{"formula": "Ru2Si", "sg": "#62", "case": "Ru-rich by 0.2 at.%", "xc": "RPBE + transition-state theory with r²SCAN vibrations", "remark": "the same calculation in r2SCAN missed its lab check on diffusion in compounds; a lower path may exist", "Arrhenius activation energy at 300 °C of the net-transport (not tracer) diffusivity of Ru (along b) [eV]": 3.12, "log10 of the net-transport (not tracer) diffusivity of Ru in cm²/s at 100 °C (along b)": -41.8, "log10 of the net-transport (not tracer) diffusivity of Ru in cm²/s at 300 °C (along b)": -27.2, "log10 of the net-transport (not tracer) diffusivity of Ru in cm²/s at 400 °C (along b)": -23.1}
{"formula": "RuSi", "sg": "#221", "case": "Ru-rich by 0.2 at.%", "xc": "PBEsol + transition-state theory with r²SCAN vibrations", "remark": "the same calculation in r2SCAN missed its lab check on diffusion in compounds; a lower path may exist", "Arrhenius activation energy at 300 °C of the net-transport (not tracer) diffusivity of Ru [eV]": 4.31, "log10 of the net-transport (not tracer) diffusivity of Ru in cm²/s at 100 °C": -57.2, "log10 of the net-transport (not tracer) diffusivity of Ru in cm²/s at 300 °C": -36.9, "log10 of the net-transport (not tracer) diffusivity of Ru in cm²/s at 400 °C": -31.3}
{"formula": "Ru", "sg": "#194", "xc": "RPBE + transition-state theory with r²SCAN vibrations", "remark": "the same calculation in r2SCAN missed its lab check on diffusion in compounds, but not in pure metals", "Arrhenius activation energy at 300 °C of the net-transport (not tracer) diffusivity of Ru (along c) [eV]": 4.91, "log10 of the net-transport (not tracer) diffusivity of Ru in cm²/s at 100 °C (along c)": -65.8, "log10 of the net-transport (not tracer) diffusivity of Ru in cm²/s at 300 °C (along c)": -42.7, "log10 of the net-transport (not tracer) diffusivity of Ru in cm²/s at 400 °C (along c)": -36.3}
{"formula": "Ru2Al3", "sg": "#139", "case": "stoichiometric composition", "xc": "RPBE + transition-state theory with r²SCAN vibrations", "remark": "the same calculation in r2SCAN missed its lab check on diffusion in compounds; a lower path may exist; uses lower magnetic states in which it wasn't relaxed", "Arrhenius activation energy at 300 °C of the net-transport (not tracer) diffusivity of Ru (along c) [eV]": 5.53, "log10 of the net-transport (not tracer) diffusivity of Ru in cm²/s at 100 °C (along c)": -73.0, "log10 of the net-transport (not tracer) diffusivity of Ru in cm²/s at 300 °C (along c)": -47.2, "log10 of the net-transport (not tracer) diffusivity of Ru in cm²/s at 400 °C (along c)": -40.0}